Computed values

Crystal  Symmetry  Method  Mean distance from the In site to its 4 nearest neighbours [Å]
In$_{4}$SeS$_{3}$  Cm, no. 8  rev-vdW-DF2  2.635
SbIn$_{3}$S$_{4}$Te$_{2}$  Cm, no. 8  HSE06  2.626
Ba2In2O5  P21/c  r2SCAN  2.050
Ca3In2As4  C2/m  r2SCAN  2.710